DFT results

compound  space group  case  functional  formation energy per atom [eV/atom]
ordered AuCd<sub>0.5</sub>Zn<sub>0.5</sub>  P4/mmm  started as Cmmm  MS1  -0.17